- MnLiTe2 in P-3m1: r²SCAN with spin-orbit coupling, self-consistent MAE per unit volume K in r2SCAN with self-consistent spin-orbit coupling -1.73 MJ/m³, MAE per magnetic atom (r2SCAN, self-consistent) -1.038 meV
- Ba2MnTeO6 in Fm-3m: r²SCAN with spin-orbit coupling, self-consistent MAE per unit volume K in r2SCAN with self-consistent spin-orbit coupling -0.08 MJ/m³, MAE per magnetic atom (r2SCAN, self-consistent) -0.068 meV
- AlMnIr2 in Cmcm: r²SCAN with spin-orbit coupling, self-consistent MAE per unit volume K in r2SCAN with self-consistent spin-orbit coupling 1.08 MJ/m³, MAE per magnetic atom (r2SCAN, self-consistent) 0.370 meV
- CaCu5-type Co5Y: r²SCAN with spin-orbit coupling, self-consistent MAE per unit volume K in r2SCAN with self-consistent spin-orbit coupling 3.24 MJ/m³, MAE per magnetic atom (r2SCAN, self-consistent) 0.335 meV
- Ta2Co5Ir in P4/mmm: r²SCAN with spin-orbit coupling, self-consistent MAE per unit volume K in r2SCAN with self-consistent spin-orbit coupling 1.68 MJ/m³, MAE per magnetic atom (r2SCAN, self-consistent) 0.209 meV
- Fe3W2Si in P6_3/mmc: r²SCAN with spin-orbit coupling, self-consistent MAE per unit volume K in r2SCAN with self-consistent spin-orbit coupling -16.79 MJ/m³, MAE per magnetic atom (r2SCAN, self-consistent) -2.650 meV
- FeBr3 in R-3c: r²SCAN with spin-orbit coupling, self-consistent MAE per unit volume K in r2SCAN with self-consistent spin-orbit coupling -0.33 MJ/m³, MAE per magnetic atom (r2SCAN, self-consistent) -0.209 meV
- Ca3AgRuO6 in R-3c: r²SCAN with spin-orbit coupling, self-consistent MAE per unit volume K in r2SCAN with self-consistent spin-orbit coupling 2.64 MJ/m³, MAE per magnetic atom (r2SCAN, self-consistent) 2.305 meV
- RuRbBr6 in R-3m: r²SCAN with spin-orbit coupling, self-consistent MAE per unit volume K in r2SCAN with self-consistent spin-orbit coupling 1.75 MJ/m³, MAE per magnetic atom (r2SCAN, self-consistent) 2.685 meV
- TcMgO3 in R-3: r²SCAN with spin-orbit coupling, self-consistent MAE per unit volume K in r2SCAN with self-consistent spin-orbit coupling 0.18 MJ/m³, MAE per magnetic atom (r2SCAN, self-consistent) 0.058 meV
- ThMnSi in Pnma: r²SCAN with spin-orbit coupling, self-consistent MAE per unit volume K in r2SCAN with self-consistent spin-orbit coupling 1.30 MJ/m³, MAE per magnetic atom (r2SCAN, self-consistent) 0.500 meV
- dicobalt nitride in Pnnm: r²SCAN with spin-orbit coupling, self-consistent MAE per unit volume K in r2SCAN with self-consistent spin-orbit coupling 0.57 MJ/m³, MAE per magnetic atom (r2SCAN, self-consistent) 0.049 meV
- LiNbO3-type lithium osmate in R3c: r²SCAN with spin-orbit coupling, self-consistent MAE per unit volume K in r2SCAN with self-consistent spin-orbit coupling 7.02 MJ/m³, MAE per magnetic atom (r2SCAN, self-consistent) 2.143 meV
- CrThOsO6 in P312: r²SCAN with spin-orbit coupling, self-consistent MAE per unit volume K in r2SCAN with self-consistent spin-orbit coupling 5.50 MJ/m³, MAE per magnetic atom (r2SCAN, self-consistent) 1.971 meV
- Ir3Fe in Pmm2: r²SCAN with spin-orbit coupling, self-consistent MAE per unit volume K in r2SCAN with self-consistent spin-orbit coupling 4.58 MJ/m³, MAE per magnetic atom (r2SCAN, self-consistent) 1.577 meV
- perovskite rubidium trifluoromanganate: the calculation of magnetocrystalline anisotropy (cubic symmetry alone, to second order) MAE per unit volume K in r2SCAN with self-consistent spin-orbit coupling 0.00 MJ/m³, MAE per magnetic atom (r2SCAN, self-consistent) 0.000 meV